First-principles data

Within r²SCAN, Ba3InAlSi2 (Imm2) is found to have a permittivity at 633 nm (ε1) of 8.2 and a permittivity at 633 nm (ε2) of 13.